First-principles data

Crystal; Symmetry; Theory; Density of states within about 0.2 eV of the Fermi level [states/eV per atom]
TaPdGe; P-6m2; hybrid DFT (HSE06); 0.563
VP4; C2/m; HISS; 0.204